Computed values

Calculations on GeMgO3 (P2_1/m, No. 11) with r²SCAN+rVV10 yield a bulk over shear modulus of 2.19, a longitudinal sound speed of 5.27 km/s, a transverse sound speed of 2.81 km/s, a mean sound speed of 3.14 km/s, a Debye temperature of 409 K and a minimum lattice thermal conductivity of 1.2 W/(m K). In the lab, GeMgO3 (ilmenite structure, R-3) shows a longitudinal speed of sound of 7.97 km/s (polycrystal) and a transverse speed of sound of 4.21 km/s (polycrystal).

Calculations on MnO3V (Cmcm, No. 63) with HSE06 hybrid DFT yield a sizes of the largest moments within atomic spheres (Mn) of 4.03 μB and a sizes of the largest moments within atomic spheres (V) of 0.80 μB.